Simulation summary

methylated amorphous SiO2 with 2.8 × 10¹⁴ Si-CH3/cm² and 1.4 × 10¹⁴ OH/cm² (SiOCH model), bis(ethylcyclopentadienyl)ruthenium adsorbed on a full inhibitor layer of tris(dimethylamino)(methyl)silane (bound by SiMe(NMe2)3 + H* → SiC5H15N2* + C2H7N; 0.7 per nm²), 1.45 nm² supercell by optB88-vdW//r²SCAN+rVV10 (remark: not checked against measurements; one patch of a glass that a learned potential made; the slab may have a lower form) → molecular ΔE_ads (negative for binding) -0.92 eV